Computed values

When HfTiSiGe (P21/m) is calculated with MACE-MPA-0 (machine-learned potential), the G_Hill is 88.40 GPa, the Hill Young's modulus EH is 221.3 GPa, the νH is 0.251, the longitudinal wave velocity of the polycrystalline aggregate is 5.697 km/s, the transverse elastic wave velocity in the polycrystal is 3.283 km/s and the ΘD (elastic) is 425.9 K.
When Ag4SiGeTe6 (Cm) is calculated with SevenNet-0 (machine-learned potential), the G_Hill is 7.49 GPa, the Hill Young's modulus EH is 21.04 GPa, the frequency of the highest optical mode at Γ in the computed cell is 331.9 1/cm, the enthalpy of mixing ΔH_mix from the Cmc21 end members Ag2SiTe3 and Ag2GeTe3 is -0.848 meV atom⁻¹, the νH is 0.404 and the longitudinal wave velocity of the polycrystalline aggregate is 2.874 km/s.
When Fe3Pt2Pd (P4/mmm) is calculated with EAM (force field), the G_Hill is 57.53 GPa, the Hill Young's modulus EH is 157.3 GPa, the C11 is 301.6 GPa, the C12 is 125.8 GPa, the C13 is 178.6 GPa and the C33 is 215.8 GPa.
We ran PBEsol on Ag2SnS2Se (Cmc21) and found that its G_Hill is 13.54 GPa, its Hill Young's modulus EH is 37.64 GPa, its νH is 0.390, its longitudinal wave velocity of the polycrystalline aggregate is 3.740 km/s, its transverse elastic wave velocity in the polycrystal is 1.589 km/s and its ΘD (elastic) is 183.8 K.
When ZrSe (Cmcm) is calculated with SevenNet-0 (machine-learned potential), the G_Hill is 42.52 GPa, the Hill Young's modulus EH is 110.6 GPa, the νH is 0.301, the longitudinal wave velocity of the polycrystalline aggregate is 4.660 km/s, the transverse elastic wave velocity in the polycrystal is 2.486 km/s and the ΘD (elastic) is 301.9 K.
We ran SevenNet-0 (machine-learned potential) on MgYAuCu (F-43m) and found that its G_Hill is 8.88 GPa, its Hill Young's modulus EH is 25.64 GPa, its C11 is 90.84 GPa, its C12 is 67.75 GPa, its C44 is 7.44 GPa and its νH is 0.443.
We ran PET-OMat-S (machine-learned potential) on Au3Ag4In2 (C2/m) and found that its G_Hill is 19.53 GPa, its Hill Young's modulus EH is 54.60 GPa, its νH is 0.397, its longitudinal wave velocity of the polycrystalline aggregate is 3.055 km/s, its transverse elastic wave velocity in the polycrystal is 1.261 km/s and its ΘD (elastic) is 159.8 K.
We ran SevenNet-l3i5 (machine-learned potential) on Ta8In2SnPbC4 (Imm2) and found that its G_Hill is 45.14 GPa, its Hill Young's modulus EH is 123.6 GPa, its frequency of the highest optical mode at Γ in the computed cell is 567.2 1/cm, its enthalpy of mixing ΔH_mix from the P-6m2 end members Ta4InSnC2 and Ta4InPbC2 is -0.720 meV atom⁻¹, its νH is 0.369 and its longitudinal wave velocity of the polycrystalline aggregate is 4.052 km/s.
When La6PAs5 (C2/m) is calculated with SevenNet-l3i5 (machine-learned potential), the G_Hill is 33.14 GPa, the Hill Young's modulus EH is 85.28 GPa, the νH is 0.287, the longitudinal wave velocity of the polycrystalline aggregate is 4.353 km/s, the transverse elastic wave velocity in the polycrystal is 2.381 km/s and the ΘD (elastic) is 256.3 K.
We ran PET-OMat-S (machine-learned potential) on GaGe2Sb (I-42d) and found that its G_Hill is 27.87 GPa, its Hill Young's modulus EH is 69.38 GPa, its C11 is 70.59 GPa, its C12 is 32.25 GPa, its C13 is 32.47 GPa and its C33 is 71.87 GPa.
When ScTiP (P4/nmm) is calculated with PET-OMAD-S (machine-learned potential), the G_Hill is 63.01 GPa, the Hill Young's modulus EH is 160.8 GPa, the C11 is 163.1 GPa, the C12 is 118.9 GPa, the C13 is 68.99 GPa and the C33 is 240.3 GPa.
When La4Zn4SiGe3 (C2) is calculated with MACE-MPA-0 (machine-learned potential), the G_Hill is 46.56 GPa, the Hill Young's modulus EH is 113.6 GPa, the frequency of the highest optical mode at Γ in the computed cell is 314.8 1/cm, the enthalpy of mixing ΔH_mix from the I-4m2 end members LaZnSi and LaZnGe is 1.164 meV atom⁻¹, the νH is 0.220 and the longitudinal wave velocity of the polycrystalline aggregate is 4.520 km/s.
We ran Stillinger-Weber (force field) on Cd6Te3S2Se (Cm) and found that its G_Hill is 26.09 GPa, its Hill Young's modulus EH is 66.44 GPa, its frequency of the highest optical mode at Γ in the computed cell is 353.6 1/cm, its enthalpy of mixing ΔH_mix from the Cm end members Cd6S5Se and Cd6Te5Se is 21.66 meV atom⁻¹, its νH is 0.273 and its longitudinal wave velocity of the polycrystalline aggregate is 3.864 km/s.
When Cd2Hg4Zn6Te9Se3 (Fmm2) is calculated with Stillinger-Weber (force field), the G_Hill is 20.08 GPa, the Hill Young's modulus EH is 53.34 GPa, the frequency of the highest optical mode at Γ in the computed cell is 298.1 1/cm, the enthalpy of mixing ΔH_mix from the Pmm2 end members CdHg2Zn3Se6 and CdHg2Zn3Te6 is 7.780 meV atom⁻¹, the νH is 0.328 and the longitudinal wave velocity of the polycrystalline aggregate is 3.448 km/s.
When ZrTa2AlC4 (P1) is calculated with MACE-MPA-0 (machine-learned potential), the G_Hill is 157.0 GPa, the Hill Young's modulus EH is 397.4 GPa, the frequency of the highest optical mode at Γ in the computed cell is 715.4 1/cm, the νH is 0.266, the longitudinal wave velocity of the polycrystalline aggregate is 7.161 km/s and the transverse elastic wave velocity in the polycrystal is 4.046 km/s.
We ran MACE-MPA-0 (machine-learned potential) on Lu6In2O (Fm-3m) and found that its G_Hill is 33.36 GPa, its Hill Young's modulus EH is 84.07 GPa, its C11 is 92.65 GPa, its C12 is 41.27 GPa, its C44 is 39.73 GPa and its frequency of the highest optical mode at Γ in the computed cell is 247.5 1/cm.
We ran PET-OMAD-S (machine-learned potential) on BaSr3Se3Te (Immm) and found that its G_Hill is 23.09 GPa, its Hill Young's modulus EH is 57.89 GPa, its frequency of the highest optical mode at Γ in the computed cell is 161.2 1/cm, its enthalpy of mixing ΔH_mix from the I4/mmm end members Ba4Se3Te and Sr4Se3Te is 22.58 meV atom⁻¹, its νH is 0.254 and its longitudinal wave velocity of the polycrystalline aggregate is 3.814 km/s.
We ran PET-OMat-S (machine-learned potential) on ordered RhIn0.2Al0.8 (P4/mmm) and found that its G_Hill is 83.63 GPa, its Hill Young's modulus EH is 216.5 GPa, its C11 is 307.7 GPa, its C12 is 99.42 GPa, its C13 is 128.8 GPa and its C33 is 249.7 GPa.
We ran PET-OMat-S (machine-learned potential) on Zr4Pt4Si3Ge (Pm) and found that its G_Hill is 88.51 GPa, its Hill Young's modulus EH is 227.4 GPa, its frequency of the highest optical mode at Γ in the computed cell is 365.5 1/cm, its enthalpy of mixing ΔH_mix from the Pnma end members ZrPtSi and ZrPtGe is -1.892 meV atom⁻¹, its νH is 0.285 and its longitudinal wave velocity of the polycrystalline aggregate is 5.229 km/s.
We ran PET-OMat-S (machine-learned potential) on Sr6S5Se (C2/m) and found that its G_Hill is 31.10 GPa, its Hill Young's modulus EH is 75.78 GPa, its νH is 0.218, its longitudinal wave velocity of the polycrystalline aggregate is 4.814 km/s, its transverse elastic wave velocity in the polycrystal is 2.890 km/s and its ΘD (elastic) is 311.9 K.
When HfTi2Ga2 (P4/mbm) is calculated with PET-OMAD-S (machine-learned potential), the G_Hill is 64.95 GPa, the Hill Young's modulus EH is 164.2 GPa, the C11 is 214.0 GPa, the C12 is 55.43 GPa, the C13 is 94.74 GPa and the C33 is 134.5 GPa.
We ran MACE-MPA-0 (machine-learned potential) on Ag2In3 (C2/m) and found that its G_Hill is 5.30 GPa, its Hill Young's modulus EH is 15.33 GPa, its νH is 0.447, its longitudinal wave velocity of the polycrystalline aggregate is 2.578 km/s, its transverse elastic wave velocity in the polycrystal is 0.801 km/s and its ΘD (elastic) is 96.18 K.
We ran Stillinger-Weber (force field) on Cd3ZnS3Te (Cm) and found that its G_Hill is 34.45 GPa, its Hill Young's modulus EH is 87.50 GPa, its νH is 0.270, its longitudinal wave velocity of the polycrystalline aggregate is 4.639 km/s, its transverse elastic wave velocity in the polycrystal is 2.604 km/s and its ΘD (elastic) is 292.8 K.
We ran r²SCAN on Nb4Co4SiGe3 (P-43m) and found that its G_Hill is 111.4 GPa, its Hill Young's modulus EH is 281.6 GPa, its enthalpy of mixing ΔH_mix from the F-43m end members NbCoGe and NbCoSi is 0.277 meV atom⁻¹, its νH is 0.265, its longitudinal wave velocity of the polycrystalline aggregate is 6.654 km/s and its transverse elastic wave velocity in the polycrystal is 3.764 km/s.